Calculated properties

Crystal & Symmetry & System & Functional & Remark & Result \\
\hline
BaMn2C2 & I4/mmm & (101) surface, 10.2 Å film & optPBE-vdW & - & workfunction 3.8 eV \\
tetragonal BaCaRh$_2$Ge$_2$ (barium calcium rhodium germanide) & P4mm, no. 99 & neutral Rh antisite on the Ge site (site 1 of 2), 24-atom host supercell, chemical potentials taken from the elemental phases & DFT-LDA & doubtful: it includes the strain energy of another functional's geometry & E$_f$ 2.1 eV \\